Computed values

a fit to the RPA's screening (on r2SCAN's bands) run on orthorhombic KNaAgSeCl (#36) finished: inverse screening length = 1.14 Å⁻¹
a fit to the RPA's screening (on r2SCAN's bands) run on tetragonal InGaP2 (#112) finished: inverse screening length = 1.21 Å⁻¹
a fit to the RPA's screening (on r2SCAN's bands) run on orthorhombic MgZnO2 (#59) finished: inverse screening length = 1.48 Å⁻¹
a fit to the RPA's screening (on r2SCAN's bands) run on orthorhombic MgSiN2 (#33) finished: inverse screening length = 1.40 Å⁻¹
a fit to the RPA's screening (on r2SCAN's bands) run on chalcopyrite MgGeP2 finished: inverse screening length = 1.19 Å⁻¹
a fit to the RPA's screening (on r2SCAN's bands) run on K2PtTe2 (Immm) finished: inverse screening length = 1.14 Å⁻¹
a fit to the RPA's screening (on r2SCAN's bands) run on AgMgInSe3 (Cm) finished: inverse screening length = 1.16 Å⁻¹
a fit to the RPA's screening (on r2SCAN's bands) run on monoclinic Sr3C4Te (#12) finished: inverse screening length = 1.24 Å⁻¹
a fit to the RPA's screening (on r2SCAN's bands) run on Mg3ZnIn8S16 (P2/m) finished: inverse screening length = 1.25 Å⁻¹
a fit to the RPA's screening (on r2SCAN's bands) run on monoclinic Yb2ScTaO6 (#14) finished: inverse screening length = 1.39 Å⁻¹
a fit to the RPA's screening (on r2SCAN's bands) run on chalcopyrite CdSiAs2 finished: inverse screening length = 1.20 Å⁻¹
a fit to the RPA's screening (on r2SCAN's bands) run on monoclinic Na3BN2 (#14) finished: inverse screening length = 1.22 Å⁻¹
a fit to the RPA's screening (on r2SCAN's bands) run on Ba4Hf4O11(O2) (Immm) finished: inverse screening length = 1.43 Å⁻¹
a fit to the RPA's screening (on r2SCAN's bands) run on tetragonal Li2Hg3Cd6SnTe4Se8 (#81) finished: inverse screening length = 1.14 Å⁻¹
a fit to the RPA's screening (on r2SCAN's bands) run on orthorhombic BeGaAlO4 (#62) finished: inverse screening length = 1.49 Å⁻¹
a fit to the RPA's screening (on r2SCAN's bands) run on orthorhombic Sc2TeSe2 (#43) finished: inverse screening length = 1.23 Å⁻¹
a fit to the RPA's screening (on r2SCAN's bands) run on rhombohedral Rb2ZnSiH6 (#166) finished: inverse screening length = 1.13 Å⁻¹
a fit to the RPA's screening (on r2SCAN's bands) run on trigonal SrCa2Sn3Te6 (#164) finished: inverse screening length = 1.18 Å⁻¹
a fit to the RPA's screening (on r2SCAN's bands) run on spinel MgGa2O4 (#227) finished: inverse screening length = 1.46 Å⁻¹
a fit to the RPA's screening (on r2SCAN's bands) run on trigonal MgPdTeO6 (#150) finished: inverse screening length = 1.39 Å⁻¹
a fit to the RPA's screening (on r2SCAN's bands) run on trigonal GaAl2N3 (#156) finished: inverse screening length = 1.40 Å⁻¹
a fit to the RPA's screening (on r2SCAN's bands) run on monoclinic BiTeO4 (#9) finished: inverse screening length = 1.35 Å⁻¹
a fit to the RPA's screening (on r2SCAN's bands) run on hexagonal Cs3Bi7O9Te3 (#185) finished: inverse screening length = 1.09 Å⁻¹
a fit to the RPA's screening (on r2SCAN's bands) run on tetragonal Sc2IF5 (#123) finished: inverse screening length = 1.23 Å⁻¹
a fit to the RPA's screening (on r2SCAN's bands) run on MgZnS2 (Pna21) finished: inverse screening length = 1.23 Å⁻¹
a fit to the RPA's screening (on r2SCAN's bands) run on orthorhombic Cd6Zn(SH)S6Cl (#31) finished: inverse screening length = 1.22 Å⁻¹
a fit to the RPA's screening (on r2SCAN's bands) run on tetragonal B2AsP (#115) finished: inverse screening length = 1.38 Å⁻¹
a fit to the RPA's screening (on r2SCAN's bands) run on monoclinic Cs4Li4Cu2Ga2Se5S3 (#3) finished: inverse screening length = 1.20 Å⁻¹
a fit to the RPA's screening (on r2SCAN's bands) run on tetragonal RaHfN2 (#129) finished: inverse screening length = 1.36 Å⁻¹
a fit to the RPA's screening (on r2SCAN's bands) run on rhombohedral K2ScSbSe4 (#166) finished: inverse screening length = 1.18 Å⁻¹
a fit to the RPA's screening (on r2SCAN's bands) run on cubic Sc2GeSe4 (#227) finished: inverse screening length = 1.18 Å⁻¹
a fit to the RPA's screening (on r2SCAN's bands) run on orthorhombic SnF2 (#60) finished: inverse screening length = 1.15 Å⁻¹